Calculations on an In atom (bonded to 5 O; 3.91 Å from the defect) at an O vacancy (charge 0; the missing O was bonded to 1 In, 2 Ga and 1 Zn; nearest metals Ga at 1.5 Å, Ga at 1.7 Å, Zn at 2.2 Å, In at 2.4 Å and Ga at 3.5 Å) in amorphous InGaZnO4 with r2SCAN (remark: not checked against measurements; a learned potential made the glass; with the core hole its sign may differ) yield an In 1s binding energy shift in the initial-state approximation, relative to the In mean in the pristine film of -0.16 eV and an initial-state contribution to the In 1s binding energy shift, referenced to the same atom with no defect present of -0.01 eV.